Computed values

Crystal, Symmetry, Case, Theory, Result
wurtzite aluminum nitride, "P6_3mc, #186", "Y-Hf pair (Y_Al–Hf_Al), charge 0, spin 1/2, about C1 symmetry, nucleus: Al with 4 N at 1.85 to 1.92 Å, 3.07 Å from the atom with the most spin", r2SCAN on HSE06 geometries, e²qQ/h of ²⁷Al 3.79 MHz; spin-up minus spin-down electron count in the atom's Voronoi cell 0.099 electrons
alpha-alumina, -, "Ta on the Al site, charge +1, spin 1/2, about C1 symmetry, nucleus: Al with 6 O at 1.84 to 1.99 Å, 3.54 Å from the atom with the most spin", hybrid DFT (HSE06), e²qQ/h of ²⁷Al -3.47 MHz; quadrupole asymmetry parameter 0.75; spin-up minus spin-down electron count in the atom's Voronoi cell 0.006 electrons; local s-channel spin population (PAW-sphere projection) 0.003 electrons; net p-electron spin within the atom's projector augmented-wave sphere 0.003 electrons; d-orbital spin population in the atom's PAW sphere 0.001 electrons